Calculated properties

- cubic HgZn₂Sn (space group F4̄3m), at 2 GPa: PBE (remark: doubtful) DOS within ~0.2 eV of EF 0.362 states/eV per atom
- orthorhombic Mg₃B₅C (space group Amm2), +2.4% biaxial strain in the (010) plane, other dimensions held: AM05 DOS within ~0.2 eV of EF 0.163 states/eV per atom
- CeHf3Si4 (space group Pm): WC (remark: doubtful) DOS within ~0.2 eV of EF 0.665 states/eV per atom
- tetragonal Ti₃Hf₂C₂N₃ (space group I4/mmm), +0.8% biaxial strain in the (001) plane: LDA DOS within ~0.2 eV of EF 0.351 states/eV per atom, strain-induced change in total energy 2.670 meV per atom, mean in-plane stress (negative in compression) 5.003 GPa
- monoclinic WAs₂ (space group C2/m): PBEsol DOS within ~0.2 eV of EF 0.388 states/eV per atom
- monoclinic Ti₂ZrMoC₄ (space group C2/m), -1.5% biaxial strain in the (001) plane: r²SCAN DOS within ~0.2 eV of EF 0.324 states/eV per atom, strain-induced change in total energy 9.724 meV per atom, mean in-plane stress (negative in compression) -9.611 GPa
- orthorhombic ZrTiSi₂ (space group Pmn2₁), -0.5% biaxial strain in the (001) plane: PBEsol DOS within ~0.2 eV of EF 0.292 states/eV per atom, strain-induced change in total energy 1.084 meV per atom, mean in-plane stress (negative in compression) -1.692 GPa
- rhombohedral Th₂Sn₃Bi₃ (space group R3̄m), +3% uniaxial strain along [0001]: PBEsol (remark: doubtful) DOS within ~0.2 eV of EF 0.667 states/eV per atom, strain-induced change in total energy 5.834 meV per atom
- monoclinic Ni₄SiGe₃ (space group Pm), +2.4% shear strain between [001] and [010]: AM05+SOC DOS within ~0.2 eV of EF 0.291 states/eV per atom
- MnNi2P (space group Fm-3m): PBE DOS within ~0.2 eV of EF 0.609 states/eV per atom, Fermi-surface average of vF 3.716 10⁵ m/s, near-EF spin polarization 3.36 %, maximum local spin moment 3.444 μB
- InGaBi2 (space group R3m): LDA DOS within ~0.2 eV of EF 0.112 states/eV per atom
- trigonal IrCo₂ (space group P3̄m1), at 20 GPa: PBE (remark: not the ground state) DOS within ~0.2 eV of EF 1.271 states/eV per atom, Fermi-surface average of vF 3.337 10⁵ m/s, near-EF spin polarization -11.86 %, maximum local spin moment 1.521 μB
- Ni3Sn4 (space group C2/m): AM05 DOS within ~0.2 eV of EF 0.402 states/eV per atom
- Nb2Ti3N5 (space group I4/mmm), +3% uniaxial strain along [100]: PBEsol DOS within ~0.2 eV of EF 0.448 states/eV per atom, strain-induced change in total energy 10.97 meV per atom, uniaxial stress σ (positive in tension) 11.46 GPa
- Zr3Cu4Ge2 (space group P-62m): r2SCAN+rVV10 DOS within ~0.2 eV of EF 0.338 states/eV per atom
- trigonal Cr₃TaCN₃ (space group P3m1): WC DOS within ~0.2 eV of EF 0.414 states/eV per atom
- GaAs (space group P4/mmm): PBE (remark: doubtful) DOS within ~0.2 eV of EF 0.509 states/eV per atom, Fermi-surface average of vF 9.101 10⁵ m/s
- L12 ScPd₃ (space group Pm3̄m): PBE DOS within ~0.2 eV of EF 0.644 states/eV per atom, Fermi-surface average of vF 3.673 10⁵ m/s
- rhombohedral InBP₂ (space group R3m): LDA DOS within ~0.2 eV of EF 0.104 states/eV per atom
- rhombohedral MnPTe₃ (space group R3̄): PBE DOS within ~0.2 eV of EF 0.799 states/eV per atom, near-EF spin polarization -58.59 %, maximum local spin moment 2.098 μB
- monoclinic V₂TaWC₄ (space group C2/m): PBE DOS within ~0.2 eV of EF 0.438 states/eV per atom
- cubic Cu₂AuBi (space group F4̄3m): SCAN DOS within ~0.2 eV of EF 0.464 states/eV per atom, Fermi-surface average of vF 6.409 10⁵ m/s
- tetragonal AuCuIn₄ (space group I422): WC (remark: doubtful: the k-mesh, or the interpolation on it, may be too coarse) DOS within ~0.2 eV of EF 0.376 states/eV per atom
- orthorhombic HfZr₂TiN₄ (space group Pmm2), -1.5% biaxial strain in the (001) plane: PBEsol DOS within ~0.2 eV of EF 0.343 states/eV per atom, strain-induced change in total energy 9.124 meV per atom, mean in-plane stress (negative in compression) -8.651 GPa